With r²SCAN, we obtain for N on O's site near the interface of amorphous Al2O3 on β-Ga2O3(-201) (3.3 Å into the β-Ga2O3 from interface 1) (remark: one site in one model; a metastable level in HSE06; the same calculation in HSE06 missed its lab check) an E(+2/+1) − EV(β-Ga2O3) of 1.31 eV and an E(+1/0) − EV(β-Ga2O3) of 0.18 eV.
Calculations on an O monovacancy close to the am-SiO2/beta-Ga2O3(010) heterointerface (5.3 Å into the β-Ga2O3 from interface 1, at a site bonded to 3 Ga) with r²SCAN (remark: one site in one model; the same calculation in HSE06 missed its lab check) yield an E(+2/0) − EV(β-Ga2O3) of 1.98 eV.